DFT results

## CuTb2KS4 [Cmcm, no. 63], temperature: 300 K
r2SCAN results
frequency at 50% cumulative lattice thermal conductivity for 100 nm grains: 55 cm⁻¹
frequency at 90% cumulative lattice thermal conductivity for 100 nm grains: 105 cm⁻¹

## HgCu2GeTeS3 [Cm, no. 8]
r2SCAN results
average volume per atom: 21.9 A^3/atom

## CaBa2C6O6N6 [R-3, no. 148]
r2SCAN results
barium phonon band centre: 94 cm⁻¹
calcium phonon band centre: 218 cm⁻¹
carbon phonon band centre: 981 cm⁻¹
oxygen phonon band centre: 508 cm⁻¹
nitrogen phonon band centre: 705 cm⁻¹

## Zr2Sb [I4/mmm, no. 139]
r2SCAN results
rms vibrational amplitude of zirconium along a single axis at T = 298 K: 0.089 Å
rms vibrational amplitude of antimony along a single axis at T = 298 K: 0.079 Å

## Ti4Sr3BaO12 [P4/mmm, no. 123], electrons
r²SCAN with spin–orbit coupling results
Seebeck coefficient at 300 K and a carrier concentration of 1e+18 cm⁻³: -603 μV/K
Seebeck coefficient at 300 K and a carrier concentration of 1e+19 cm⁻³: -406 μV/K
Seebeck coefficient at 300 K and a carrier concentration of 1e+20 cm⁻³: -219 μV/K
Seebeck coefficient at 300 K and a carrier concentration of 1e+21 cm⁻³: -83 μV/K

## CdS [P42/mnm, no. 136], temperature: 300 K
r²SCAN+rVV10 results
100 × F_cubic/F_harmonic at classical thermal displacements: 24
four-phonon percentage of the total scattering rate of heat-carrying phonons: 30
percentage of lattice thermal conductivity from wave-like tunnelling: 2

## MgSrP2O7 [P21/c, no. 14], temperature: 600 K
r2SCAN results
lattice thermal conductivity κL: 1.4 W/mK
kL (no isotope scattering): 1.4 W/mK
lattice thermal conductivity κL for 100 nm grains: 1.4 W/mK
lattice thermal diffusivity: 0.52 mm²/s
volumetric specific heat at constant volume: 2.80 MJ/(m³ K)
heat-capacity-weighted anharmonic phonon linewidth as a percentage of frequency: 4.4

## SnB2S4 [Cccm, no. 66]
r²SCAN with spin–orbit coupling results
ni at 900 K: 2.7e+15 per cm³

## Ta2Ba3O8 [R-3m, no. 166]
r2SCAN results
calculated band gap: 5.22 eV

## SnSc2MgO6 [R3, no. 146]
r2SCAN results
u_rms,∥c(Mg, 298 K): 0.077 Å
root-mean-square displacement of magnesium perpendicular to the c axis at 298 K: 0.071 Å
u_rms,∥c(Sc, 298 K): 0.067 Å
root-mean-square displacement of scandium perpendicular to the c axis at 298 K: 0.063 Å
u_rms,∥c(Sn, 298 K): 0.059 Å
root-mean-square displacement of tin perpendicular to the c axis at 298 K: 0.056 Å

## HgCu2GeTe3S [Cm, no. 8], temperature: 300 K
r²SCAN+rVV10 results
median mean free path of heat carriers: 64 nm
median vg of heat-carrying phonons: 1.6 km/s
median lifetime of heat-carrying phonons: 31 ps

## PtS2 [P63mc]
r²SCAN+rVV10 and r²SCAN results
remark: signs depend on the cell's orientation
piezoelectric strain constant d15: 10.4 pC/N
piezoelectric strain constant d31: -0.2 pC/N
piezoelectric strain constant d33: 5.7 pC/N